Computed values

| Compound | Symmetry | System | Theory | Result |
|---|---|---|---|---|
| BMg2O5V | Pbam, no. 55 | - | r2SCAN+U and HSE06 | band center of the strongest IR absorption 1234 cm-1; integrated IR intensity (strongest peak) 1432 km/mol; total IR intensity 7065 km/mol; highest polar LO phonon frequency 1371 cm-1 |
| BiCa3P | Pnma, no. 62 | electron carriers | r2SCAN+SOC | S (900 K, doping 1e+18 cm⁻³) -635 uV/K; S (900 K, doping 1e+19 cm⁻³) -446 uV/K; S (900 K, doping 1e+20 cm⁻³) -257 uV/K; S (900 K, doping 1e+21 cm⁻³) -109 uV/K |